Calculated properties

With r2SCAN+rVV10, we obtain for C2H6 adsorbed on H-terminated Si(110), with one H on each top Si atom (molecularly adsorbed at 0.80 per nm²) a closest-contact distance between adsorbate H and surface Si atoms not bonded to each other of 3.29 angstrom, a largest change in carbon-hydrogen bond length on adsorption of 0.001 angstrom and a largest change in d(C–C) from the free to the adsorbed molecule of 0.000 angstrom.
With r2SCAN+rVV10, we obtain for dicobalt hexacarbonyl tert-butylacetylene adsorbed on α-quartz SiO2(0001) with 9.7 geminal silanols per nm² (molecularly adsorbed at 0.70 per nm²) a closest-contact distance between adsorbate H and surface Si atoms not bonded to each other of 3.05 angstrom.